Calculated properties

Within harmonic transition-state theory on rev-vdW-DF2, Ru(PF3)2(a) → Ru(PF3)(a) + PF3(a) on the ruthenium (0001) surface (remark: this method missed its lab check on barriers; an earlier saddle may be higher) is found to have a log10 of the forward rate constant in s⁻¹ at 200 °C of 8.4, a log10 of the forward rate constant in s⁻¹ at 300 °C of 9.1 and a log10 of the forward rate constant in s⁻¹ at 400 °C of 9.6.
Within harmonic transition-state theory on rev-vdW-DF2, the reaction CHCHCHCH(CH)O* → CHCHCHCH(C)O* + H* on Mo(111) (remark: this method missed its lab check on barriers) is found to have a log10 of the forward rate constant in s⁻¹ at 200 °C of 11.4, a log10 of the forward rate constant in s⁻¹ at 300 °C of 11.7, a log10 of the forward rate constant in s⁻¹ at 400 °C of 11.9 and a lg(k_rev/s⁻¹) at 300 °C, site-normalised, unit coverages of 5.1.